Within PBEsol ΔSCF on r²SCAN+rVV10 geometries, a C atom (bonded to H, O and 2 C; one of 4 alike) of gaseous tetraisopropoxozirconium (Zr(OiPr)4) (gas phase, single molecule) (remark: its lab check passed, but lacked some of these elements) is found to have an EB(C 1s) (E_vac = 0, calibrated to one experimental line) of 291.76 eV and an EB(C 1s) − EB(C 1s of C bonded to 4 H in gas-phase CH4) of 0.92 eV.
the reaction of NbBr5 with SiH4 to form Nb(SiH3)Br4 and HBr in the gas phase was studied in transition-state theory with Eckart tunneling on PW6B95-D3(BJ)//ωB97X-D3(BJ) (remark: not checked against measurements), where its log10 k at 100 °C (high-pressure limit, k in cm³ molecule⁻¹ s⁻¹) equals -28.1, its log10 k at 200 °C (high-pressure limit, k in cm³ molecule⁻¹ s⁻¹) equals -24.9, its log10 k at 300 °C (high-pressure limit, k in cm³ molecule⁻¹ s⁻¹) equals -22.8 and its log10 k at 400 °C (high-pressure limit, k in cm³ molecule⁻¹ s⁻¹) equals -21.3.
Within r²SCAN+rVV10, a slab model of the tetragonal ZrO2 (101) surface (P42/nmc, free-standing, 8 cation layers) (indices referred to a 3.6 × 3.6 × 5.2 Å cell, in-plane lattice parameters optimized, as-cut areas used, clean surfaces) (remark: not checked against measurements) is found to have an average net cation charge from Bader analysis in cation layer 1 from the surface, mean of both surfaces of 2.68 e, an average net cation charge from Bader analysis in cation layer 2 from the surface, mean of both surfaces of 2.70 e, an average net cation charge from Bader analysis in cation layer 3 from the surface, mean of both surfaces of 2.69 e and an average net cation charge from Bader analysis in cation layer 4 from the surface, mean of both surfaces of 2.69 e.
initially bare amorphous InGaZnO4, after replacing 1.7 O per nm² by 2 Br each (1.16 nm² cell) was studied in r²SCAN+rVV10 (remark: one patch of a glass that a learned potential made), where its mean Bader charge before modification of surface Zn bonded to 1 Br of the added atoms equals 1.29 e, its average Bader charge on surface Zn atoms with 1 added Br, after surface modification equals 1.25 e, its average backbond length to O before the modification for surface Zn bound to 1 of the added Br (intact backbonds only) equals 1.950 Å and its mean bond distance from surface Zn carrying 1 added Br to its back-bonded O neighbors, intact bonds, after modification equals 1.949 Å.
The etch step (*C)3Si(OH) + HF(g) + H2O(g) → (*C)3SiF + H2O(g) + H2O(g) (HF replacing OH, with H2O as the proton's relay) on 4H-SiC(0001) with a monolayer of OH (one on each top-layer Si) (A_cell = 0.98 nm²) was studied in HSE06-D3(BJ)//r²SCAN+rVV10 (remark: r2SCAN+rVV10 missed its lab check on barriers; on the hexagonally stacked one of this polytype's two terraces), where its barrier height ΔE‡ above the adsorbed pre-reaction complex equals 1.66 eV, its transition-state energy relative to the separated reactants equals 0.71 eV and its activation energy of the reverse reaction starting from the adsorbed products equals 1.83 eV.
the gas-phase dissociative electron attachment e⁻ + AlMe(nPr) → AlMe + nPr⁻ was studied in B2GP-PLYP-D3(BJ)//ωB97X-D3(BJ) (remark: not checked against measurements), where its thermochemical onset at 0 K equals 1.78 eV.
Within harmonic transition-state theory on RPBE//rev-vdW-DF2, the elementary step CHCHCH* → C2H2* + CH* on NiSi(111) with mixed Ni/Si termination (remark: a much lower path may exist) is found to have a log10(k1/s⁻¹), forward step, T = 200 °C of -5.3, a log10(k1/s⁻¹), forward step, T = 300 °C of -2.2, a log10(k1/s⁻¹), forward step, T = 400 °C of 0.1 and a log10 of the reverse reaction rate per site in s⁻¹ at unit coverages and 300 °C of -0.4.
Within scalar-relativistic ωB97M-V, a pair of neutral S and Ti atoms in vacuum (pair energy minus the sum of the isolated-atom energies, lowest state found) (remark: not checked against measurements) is found to have an interaction energy at a separation of 1 Å of 70.31 eV, an interaction energy at a separation of 1.1 Å of 44.45 eV, an interaction energy at a separation of 1.2 Å of 28.58 eV, an interaction energy at a separation of 1.3 Å of 17.34 eV, an interaction energy at a separation of 1.4 Å of 9.400 eV and an interaction energy at a separation of 1.5 Å of 4.097 eV.
Within HSE06, In on Sn's site beside a vacancy of S in free-standing monolayer 1T-SnS2 (remark: not checked against measurements) is found to have a formation energy when neutral (from solid In, α-Sn and α-S) of 1.32 eV.
Within PBE0-D3(BJ)//ωB97X-D3(BJ), the gas-phase dissociation HfCl4(C2H4) → HfCl3(C2H4) + Cl (remark: not checked against measurements) is found to have a bond cleavage energy at 0 K of 3.99 eV.
Within ωB97M-V//ωB97X-D3(BJ), bond cleavage in isolated TaCl2(OH)⁻ giving TaCl2⁻ + OH (remark: not checked against measurements; a ground state's spin is unsure) is found to have an energy of dissociation at 0 K of 4.74 eV.
Within rev-vdW-DF2//r²SCAN+rVV10, the reaction MoCl5 → MoCl4* + Cl* at a full inhibitor layer of (dimethylamino)trimethylsilane (bound by SiMe3(NMe2) + H* → SiC3H9* + C2H7N; 2.7 per nm²), less one molecule per cell, on a-WO3 surface (4.1 OH nm⁻²) representing the native oxide of tungsten (in-plane cell area 1.46 nm²) (remark: not checked against measurements; one patch of a glass that a learned potential made) is found to have a reaction energy from the separated reactants to the adsorbed products of -0.75 eV.
Within PBEsol ΔSCF on HSE06 geometries, an O atom (bonded to 3 Hf at 1.97 to 2.17 Å; 2.1 Å from the defect's centre; 2.2 Å into the amorphous HfO2 from the interface) at an O vacancy (charge 0; 4.1 Å into the amorphous HfO2 from the interface) in a stack of a-HfO2/a-Al2O3 stack (remark: atoms' shifts narrowly missed their lab check; one small model of the interface) is found to have an O 1s core-level shift relative to the same atom in the defect-free structure of 0.14 eV, an O 1s ΔBE, initial-state part (with defect minus without, same atom) of 0.20 eV and a final-state component of the O 1s CLS vs. the same atom in the defect-free cell of -0.06 eV.
the gas-phase dissociative ionization e⁻ + MoO2(acac)2 → MoO2(acac)⁺ + acac + 2 e⁻ (acac: acetylacetonato) was studied in r²SCAN-D4//ωB97X-D3(BJ) (remark: not checked against measurements), where its thermochemical onset at 0 K equals 10.25 eV.
A Cl atom (in Cl3Hf; bonded to Hf) of reacted HfCl4 (split into Cl3Hf (on Co and Si) and Cl (on Co and Si)) on adsorbate-free CoSi2(111) cut to expose an intact Si-Co-Si sandwich layer (surface coverage 0.91 nm⁻²) was studied in r²SCAN ΔSCF on r²SCAN+rVV10 geometries (remark: its lab check passed, but had no case like this; other products may be lower), where its chlorine 2p3/2 electron binding energy below the Fermi level after calibration against a single experimental peak equals 198.25 eV.
An O atom (bonded to 4 In; 2.78 Å from the defect) (the higher in coupling of 2 such) at interstitial H (charge -1; as H on metal; nearest metals In at 1.8 Å, In at 2.3 Å, In at 2.5 Å, In at 2.5 Å and In at 3.2 Å) in glassy In2O3 was studied in HSE06 on r²SCAN geometries (remark: such values missed their lab check; a learned potential made the glass; usually not the lowest form at this charge), where its ¹⁷O quadrupolar coupling constant C_Q equals 4.39 MHz.
Within LAK on r²SCAN geometries, Si-doped InP (F-43m, 7.3×10²⁰ cm⁻³, 3.7% of P sites substituted) (ordered neutral dopants, r2SCAN+rVV10 lattice parameters of the pristine host, spin-orbit coupling neglected) (remark: the same calculation in HSE06 missed its lab check) is found to have an energy upshift ΔE of the fundamental absorption edge of 0.210 eV, a m*h,opt of 0.570 m_0 and a bare free-carrier plasmon energy of 1.33 eV.
The reaction Ru(tmm)(CO)3 → Ru(tmm)(CO)2* + CO (Ru(tmm)(CO)3 = tricarbonyl(trimethylenemethane)ruthenium) at a full inhibitor layer of trimethoxy(phenyl)silane (bound by SiPh(OMe)3 + H* → SiC8H11O2* + CH4O; 2.1 per nm²), less one molecule per cell, on amorphous SiO2 with 4.1 OH per nm² (1.45 nm² cell, gas at 10 Pa) was studied in transition-state theory on ωB97M-V//r²SCAN+rVV10 (remark: not checked against measurements; an unconfirmed saddle; one patch of a glass that a learned potential made; the reference layer relaxed to a lower form; the slab has a lower form; with estimated vibrations), where its log10 k_fwd (k_fwd in s⁻¹, adsorbed reactant) at 250 °C equals -3.7.
Within DD-RSH-CAM, the Ta_Al defect in 2H-aluminum nitride is found to have a zero-phonon transition energy for hole capture by the q = +1 defect of 3.89 eV, a lattice relaxation energy for hole capture by the +1 charge state of 0.86 eV, a mean phonon energy ħω for hole capture at q = +1 of 87 meV, a Huang–Rhys factor (lower bound) for hole capture in the +1 charge state of 9.8, a classical energy barrier for hole capture by multiphonon emission at charge +1 of 2.68 eV and a peak photon energy emitted if hole capture by the +1 charge state is radiative of 3.03 eV.
Within r²SCAN+rVV10//rev-vdW-DF2, the surface reaction NH2(a) → NH(a) + H(a) on Ir(111) at a pre-existing NH coverage of 7.8 nm⁻² (slab cell with a surface area of 1.03 nm²) (remark: the same calculation in rev-vdW-DF2 missed its lab check on clean surfaces' barriers; the barrier may be far too high, as the path may not begin at the reactant's lowest pose; the layer rearranges into a higher form than its reference, and a lower one may exist; the barrier may be too low, as DFT didn't follow the whole path) is found to have an Ea from the adsorbed reactant of 1.73 eV, an activation barrier for the back reaction starting from separately adsorbed products of 1.57 eV and a transition-state energy relative to that on the clean surface, both referenced to the gas phase of 1.39 eV.
Within PBEsol + harmonic transition-state theory on rescaled r²SCAN geometries and vibrations, fluorine hopping between interstitial positions in ruthenium [P6_3/mmc] (in the (001) plane, where transport is slowest) (remark: not checked against measurements; most of the impurity would be trapped at vacancies, so a measured diffusivity would be lower; reaching this path from the most stable site may cost more) is found to have a base-10 logarithm of the diffusivity D (m²/s) at 100 °C of -18.4, a base-10 logarithm of the diffusivity D (m²/s) at 400 °C of -13.0, a base-10 logarithm of the diffusivity D (m²/s) at 800 °C of -10.5, an apparent activation energy of the diffusion coefficient at 400 °C of 0.89 eV and a log₁₀[D₀/(m² s⁻¹)] at 400 °C of -6.4.
the gas-phase reaction Pd(Me-amd)2 + H2O → Pd(OH)(Me-amd) + HMe-amd (Me-amd: N,N'-dimethylacetamidinato) was studied in r²SCAN-D4//PBE0-D3(BJ) (remark: not checked against measurements; the saddle lies below the separated products; the barrier from the reactants' complex may be much higher), where its Δ‡H (one step, 298 K, from separated reactants) equals 28.8 kJ/mol.
pseudomorphic Ir on Al(100) (2 monolayers) was studied in r²SCAN+rVV10, where its Φ equals 5.89 eV, its minimum first-layer–substrate Al distance equals 2.61 Å, its magnitude of the topmost atomic layer's Hirshfeld magnetic moment per atom (spin only) equals 0.00 μ_B and its top-layer d-band centroid relative to the Fermi energy equals -1.91 eV.
Within ωB97M-V//PBE0-D3(BJ), gaseous GeBr2 is found to have a spin multiplicity of the ground state of 1.